DFT results

Mg/Ge co-substituted AlN in the layered hexagonal phase, kept flat, with cation-site fractions of 8.33% and 8.33%, respectively, fully relaxed, single Al40Mg4Ge4N48 SQS
functional: r2SCAN+rVV10
average Bader charge per Al atom: 2.52 e
average Bader charge per Mg atom: 1.71 e
average Bader charge per Ge atom: 2.16 e
average Bader charge per N atom: -2.43 e

wurtzite AlN co-doped with Ga (4.17% of cation sites) and Gd (4.17% of cation sites), fully relaxed, single Al44Ga2Gd2N48 SQS
functional: r2SCAN+rVV10
average Bader charge per Al atom: 2.50 e
average Bader charge per Ga atom: 1.64 e
average Bader charge per Gd atom: 1.87 e
average Bader charge per N atom: -2.44 e